Calculated properties

Formula  Space group  Theory  Result
tetragonal BeCo$_2$  I4/mmm  r²SCAN  NN Co–Be separation 2.27 Å
rhombohedral MnCdBr$_4$  R$\bar{3}$m  r2SCAN+U+rVV10  NN Mn–Br separation 2.71 Å; NN Cd–Br separation 2.77 Å
MnNiIr6  P4/mmm  r²SCAN  nearest-neighbour spacing d(Ir–Ir) 2.67 Å; NN Ni–Ir separation 2.67 Å; NN Mn–Ir separation 2.69 Å
triclinic IrCoSr$_2$O$_6$  P$\bar{1}$  r2SCAN+U  NN Ir–O separation 1.93 Å; NN Co–O separation 2.03 Å; NN Sr–O separation 2.50 Å